Calculated properties

ωB97M-V//ωB97X-D3(BJ) gives gaseous Ru(CO)3(tBu-dad) (name: tricarbonyl(1,4-di-tert-butyl-1,4-diazabutadiene)ruthenium) a C 2p contribution to the orbital from which the electron is removed in vertical ionisation of 34 %, a Ru 4d contribution to the orbital from which the electron is removed in vertical ionisation of 28 %, a N 2p contribution to the orbital from which the electron is removed in vertical ionisation of 17 %, a C 2s contribution to the orbital from which the electron is removed in vertical ionisation of 8 %, an O 2p contribution to the orbital from which the electron is removed in vertical ionisation of 6 % and a fraction of the orbital vacated by vertical ionization not spanned by the occupied free-atom shells of 6 %.
ωB97M-V//ωB97X-D3(BJ) gives gaseous B(iPr)3 (name: triisopropylborane) a C 2p contribution to the orbital from which the electron is removed in vertical ionisation of 59 %, a H 1s contribution to the orbital from which the electron is removed in vertical ionisation of 20 %, a B 2p contribution to the orbital from which the electron is removed in vertical ionisation of 17 % and a r_rms (ionized orbital, vertical ionization) of 2.1 Å.
ωB97M-V//ωB97X-D3(BJ) gives gaseous BH(iPr)2 (name: diisopropylborane) a C 2p contribution to the orbital from which the electron is removed in vertical ionisation of 62 %, a B 2p contribution to the orbital from which the electron is removed in vertical ionisation of 20 %, a H 1s contribution to the orbital from which the electron is removed in vertical ionisation of 14 % and a r_rms (ionized orbital, vertical ionization) of 2.1 Å.